{"compound": "Mg2LaTaO6", "space_group": "R-3", "system": "at 2.5 GPa", "method": "DD-RSH-CAM", "calculated minimum vertical band gap [eV]": 7.129, "median energy of optical transitions [eV]": 11.75}